Computed values

cubic perovskite strontium titanate, +1.6% uniaxial strain along [111], other dimensions held by PET-OMAD-S (machine-learned potential) => lowest optical phonon at the zone centre (negative if imaginary) -120.1 cm⁻¹
TaNb3O8 (space group Pmmm) by SevenNet-0 (machine-learned potential) => lowest optical phonon at the zone centre (negative if imaginary) 51.89 cm⁻¹
B2NAs (space group P-6m2), on the lattice of B2NP by LDA => lowest optical phonon at the zone centre (negative if imaginary) -382.0 cm⁻¹
Ga8P3As3Sb2 (space group Pm) by GFN1-xTB (tight binding) => lowest optical phonon at the zone centre (negative if imaginary) 27.44 cm⁻¹
Pb3S2Se (space group P-3m1) by GGA-PBEsol => lowest optical phonon at the zone centre (negative if imaginary) 46.51 cm⁻¹
NaBiZr2O6 (space group R3), -1% biaxial strain in the (10-10) plane by GGA-PBEsol => lowest optical phonon at the zone centre (negative if imaginary) 116.2 cm⁻¹, mean electronic relative permittivity 5.313, long-wavelength refractive index (mean over directions) 2.305
γ-InSe (space group R3m) by PBE+D3(BJ) => lowest optical phonon at the zone centre (negative if imaginary) 38.54 cm⁻¹
NiCu2Al (space group P2/m) by GGA-PBEsol => lowest optical phonon at the zone centre (negative if imaginary) 90.11 cm⁻¹